DFT results

PBEsol run on orthorhombic PbCl₂(110), t_film = 7.2 Å finished: E_vac − E_VBM = 6.54 eV
PET-OMat-S (machine-learned potential) run on ordered Cd₀.₆Zn₀.₄S₀.₄Te₀.₆ [#8], S_Te× (next to 4 Cd), 30-atom host supercell, chemical potentials taken from the elemental phases finished: energy of formation = -0.77 eV
HSE06 run on ordered Ba₀.₅Sr₀.₅SO₄ [#164], Te_S, 1 out of 6 finished: computed widest DOS gap near the Fermi level EF = 5.401 eV, computed electronic gap between occupied and empty levels = 5.401 eV
r2SCAN run on CoCuAl₂(110) [#225], t_film = 10.2 Å finished: E_vac − EF = 4.78 eV
r2SCAN run on Pd₈Ag, (100)-oriented film, approx. thickness: 8 Å, orientation: {110} (parent cubic basis) finished: density of electronic states g(E) within roughly 0.2 eV on either side of the Fermi level = 1.722 states/eV per atom
HSE06 run on TaV₂W₃ [#123], Mo_W (next to 8 V and 6 W), 1 out of 12 (remark: doubtful: it includes the strain energy of another functional's geometry) finished: substitutional energy = -0.05 eV
optB86b-vdW run on Mg₅MnPt₆ [#71], v_Pt× (next to 7 Mg, 1 Mn and 4 Pt), 24-atom host supercell, chemical potentials taken from the elemental phases (remark: doubtful: it includes the strain energy of another functional's geometry) finished: energy of formation = 2.07 eV
revTPSS run on AgSAsO [#4] finished: computed widest DOS gap near the Fermi level EF = 1.864 eV, computed electronic gap between occupied and empty levels = 1.864 eV
PBEsol run on V₂Pt(001) [#69], t_film = 17.6 Å finished: specific surface energy = 3.46 J m-2
HSE06 run on YRuAl₁₁ [#2] finished: density of electronic states g(E) within roughly 0.4 eV on either side of the Fermi level = 0.344 states/eV per atom
HSE06 run on FeAl₂ [#70], v_Fe×, 48-site supercell, μ_Fe at the Fe-rich limit (remark: doubtful: it includes the strain energy of another functional's geometry) finished: energy of formation = 1.46 eV
HSE06 run on ordered Cd₀.₆Zn₀.₄S₀.₆Se₀.₄(100) [#44], t_film = 4.0 Å finished: computed Eg (direct) = 2.926 eV
r2SCAN+rVV10 run on Cu₂CoCrO₄ [#12] finished: computed widest DOS gap near the Fermi level EF = 1.281 eV, computed electronic gap between occupied and empty levels = 1.281 eV
PBEsol run on CoNi₄ [#12] finished: net magnetic moment μ = 0.83 Bohr magnetons per atom
MACE-MPA-0 (machine-learned potential) run on CaPdSn [#157], Cu_Pd (next to 6 Ca and 3 Sn), 1 out of 9 finished: substitutional energy = 1.18 eV
BLYP run on CaSiN2 [Pna21], Ge substituting for N (site 2 of 2), 1 in 16 finished: M_tot per cell = 1 Bohr magnetons, largest atomic spin magnetic moment = 0.295 Bohr magnetons
SevenNet-0 (machine-learned potential) run on Co₄Ni₆CuRu [#139] finished: V/N = 11.3 A^3/atom
MS1 run on Cs₂CaCd₂O₄ [#12], Se_O (6-fold site), 1 out of 12 (remark: doubtful: it includes the strain energy of another functional's geometry) finished: substitutional energy = 1.43 eV
r2SCAN+D4 run on ordered In₀.₂₅Ga₀.₇₅Se₀.₈₇₅S₀.₁₂₅ [#8] finished: enthalpy of formation = -0.68 eV/atom
r2SCAN run on Sr₂Zn₄In₃Ge [#21], Au_Zn (site 2 of 3), 1 out of 12 finished: substitutional energy = -0.48 eV
PBEsol run on PtAl5 [I4/mcm], Ir substituting for Pt, 1 in 4 finished: substitutional energy = -0.09 eV
HSEsol+SOC run on CuAu3Li16 [I4/m] finished: computed E_gap = 0.00 eV
MACE-MPA-0 (machine-learned potential) run on TiSiO4 [P21/c] finished: V/N = 9.2 A^3/atom
r2SCAN run on ordered InSn₀.₅Ge₀.₅Te₂ [#10] finished: enthalpy of formation = -0.24 eV/atom